DFT results

## Pca2_1 HfO2:Sc with 6.25% Sc on the cation sublattice and 1.56% compensating plus 1.56% uncompensated V_O on the O sublattice, zero pressure, one Hf30Sc2O62 SQS
r2SCAN results
remark: not checked against measurements
mean static dielectric constant at fixed strain: 21.5
direction-averaged optical permittivity: 4.84
clamped static relative permittivity along a (long axis): 19.0
clamped static relative permittivity along b: 23.1
clamped static relative permittivity along the polar axis c: 22.5

## HfO2:Ca (3.12 cat%) in the monoclinic P21/c phase with compensating V_O on 1.56% of sites, Hf31CaO63 SQS supercell, one configuration, matched to the polar phase's (001) plane at -3% biaxial strain, own lowest-energy orientation
LDA results
remark: not checked against measurements
mean static dielectric constant at fixed strain: 16.3
out-of-plane static dielectric constant (constant strain, long axis parallel to the film normal, twofold axis perpendicular to it): 14.2
direction-averaged optical permittivity: 4.98
ε_min^S (static, smallest principal value): 13.9
intermediate principal static dielectric constant at constant strain: 17.0
maximum principal value of the clamped static dielectric tensor (constant strain): 18.0

## polar orthorhombic (Pca21) HfO2 with Ti on 6.25% of the cation sites, (111) film at -3% biaxial strain, one quasi-random Hf30Ti2O64 cell
r2SCAN results
remark: not checked against measurements
mean static dielectric constant at fixed strain: 21.7
out-of-plane static dielectric constant at fixed strain: 24.2
direction-averaged optical permittivity: 4.87
clamped static relative permittivity along a (long axis): 19.2
clamped static relative permittivity along b: 23.2
clamped static relative permittivity along the polar axis c: 22.6

## scandium-doped TiO2 anatase (2 Sc in place of titanium and 1 vacant oxygen site in 24 formula units), lowest arrangement found, stress-free, space group Pmm2, the ideal anatase cell's axes a ≤ b, single domain at 0 K and fixed strain
r2SCAN+rVV10 with PBEsol's Born charges and ε∞ results
remark: this method missed its lab check
Tr(ε_static)/3: 44.8
ε_s along a: 60.1
zero-frequency dielectric constant for E ∥ b: 49.8
static relative permittivity along the c axis: 24.4

## polar o-ZrO2 with 3.12% of the cations replaced by Sr and 1.56% of the O sites left vacant as compensation, (111) film, -3% epitaxial strain, one Zr31SrO63 SQS supercell
PBEsol results
remark: not checked against measurements
mean static dielectric constant at fixed strain: 25.9
out-of-plane static dielectric constant at fixed strain: 28.1
direction-averaged optical permittivity: 5.46
clamped static relative permittivity along a (long axis): 21.3
clamped static relative permittivity along b: 25.8
clamped static relative permittivity along the polar axis c: 30.7

## tetragonal (P42/nmc) ZrO2 co-doped with 3.12 at.% In and 3.12 at.% Nb (cation basis), zero pressure, one Zr30InNbO64 SQS
PBEsol results
remark: the same calculation in r2SCAN+rVV10 missed its lab check
mean static dielectric constant at fixed strain: 56.9
ε_min^S (static, smallest principal value): 19.6
intermediate principal static dielectric constant at constant strain: 73.8
maximum principal value of the clamped static dielectric tensor (constant strain): 77.5

## HfO2:Sc (6.25 cat%) in the monoclinic P21/c phase with compensating V_O on 1.56% of sites, Hf30Sc2O63 SQS supercell, one configuration, matched to the polar phase's (111) plane at 0% biaxial strain, own lowest-energy orientation
r2SCAN results
remark: not checked against measurements
mean static dielectric constant at fixed strain: 24.6
low-frequency clamped dielectric constant normal to the film, long axis at about 55° and twofold axis at about 55° to the normal, normal within its acute angle: 21.1
direction-averaged optical permittivity: 4.51
ε_min^S (static, smallest principal value): 15.6
intermediate principal static dielectric constant at constant strain: 22.6
maximum principal value of the clamped static dielectric tensor (constant strain): 35.6

## monoclinic (P21/c) ZrO2 with Ga on 6.25% of the cation sites and Ta on 6.25% of the cation sites, stress-free, one quasi-random Zr28Ga2Ta2O64 cell
HSE06 results
mean static dielectric constant at fixed strain: 19.8
ε_min^S (static, smallest principal value): 16.6
intermediate principal static dielectric constant at constant strain: 20.5
maximum principal value of the clamped static dielectric tensor (constant strain): 22.2